Simulation summary

Y3IrO (R-3c); OFR2; calculated band gap 0.00 eV
CdGeCl4 (C2/m); HSE06 hybrid DFT; calculated band gap 3.97 eV
PdPtBi2O8 (P2/m); HSE06 hybrid DFT; calculated band gap 0.00 eV
WIr2 (C2/m); r2SCAN meta-GGA; calculated band gap 0.00 eV
V3In (P6_3/mmc); HSE06 hybrid DFT; calculated band gap 0.00 eV [lab value: V3In (A15, Pm-3n): band gap 0 eV (a metal, no gap)]
Ti3Nb2Cr2 (C2/m); r2SCAN-L; calculated band gap 0.00 eV
Cd2Pb3S3Se2 (R-3m); HSE06 hybrid DFT; calculated band gap 1.30 eV
LuNdO2 (R-3m), using the GdNdO2 cell parameters; DFT (PBEsol); calculated band gap 0.00 eV